Simulation summary

Li3AlGa2O6 (C2/m) / PBE+D3 / alloy formation enthalpy from the P4/mmm parent compounds LiGaO2 and LiAlO2: 4.085 meV per atom / maximum phonon frequency at Γ (simulation cell): 713.4 cm⁻¹